First-principles data

Within SOGGA, Al2 Se4 Te1 (#87) ([110] axis strained by -3%, remaining dimensions unchanged) is found to have a lowest optical phonon frequency at Γ (imaginary shown as negative) of 93.71 cm^-1, a mean clamped-ion dielectric constant of 10.87 and an isotropically averaged refractive index n(λ → ∞) of 3.297.
Within HSE12, Mg3 N3 Ta1 (#63) is found to have a calculated band gap E_g of 0.17 eV.